First-principles data

Ge4 S2 Se1 Te1 (Cm) by RPBE → harmonic mean of the directional hole effective masses 0.503 m₀
As1 In2 O8 P1 (C2) by PBE (remark: doubtful) → harmonic mean of the directional hole effective masses 2.485 m₀
Bi1 Na1 O6 Zr2 (P4/mmm) by optB88-vdW (remark: doubtful) → harmonic mean of the directional hole effective masses 1.733 m₀
Li2 Se4 Sn1 Zn1 (I-4), under biaxial strain of +2% in the (001) plane by optB88-vdW → harmonic mean of the directional hole effective masses 0.418 m₀, strain energy 2.017 meV per atom, average in-plane stress (tensile positive) 0.633 GPa
Pb2 S1 Se1 Sn2 Te2 (Pm), +1% biaxial strain in (001), no Poisson relaxation by PBE → harmonic mean of the directional hole effective masses 0.119 m₀, strain energy 1.617 meV per atom, average in-plane stress (tensile positive) 0.844 GPa
Ga1 In2 Lu1 O6 (R3) by PBEsol (remark: doubtful) → harmonic mean of the directional hole effective masses 2.345 m₀
Pb2ZrTiO6 (P4mm), -3% biaxial strain in the (001) plane, other dimensions held by AM05 → harmonic mean of the directional hole effective masses 0.452 m₀
PbTa2O6 (R3) by PBE → harmonic mean of the directional hole effective masses 2.390 m₀
Lu2Si2O7 (Fd-3m), +1% uniaxial strain along [110] by MS2 (remark: doubtful) → harmonic mean of the directional hole effective masses 1.329 m₀
alpha-quartz SiO2, +1.5% biaxial strain in (11-20), no Poisson relaxation by PBE+D3(BJ) (remark: doubtful) → harmonic mean of the directional hole effective masses 3.261 m₀
4H-SiC, under biaxial strain of -1% in the (11-20) plane by GFN1-xTB (tight binding) → harmonic mean of the directional hole effective masses 1.038 m₀, strain energy 3.255 meV per atom, average in-plane stress (tensile positive) -4.660 GPa [experimental value: unstrained SiC (4H, P63mc): hole mass 1 m_e (300 K)]
Pt1 S4 Zr1 (P2/m) by PBEsol → harmonic mean of the directional hole effective masses 0.539 m₀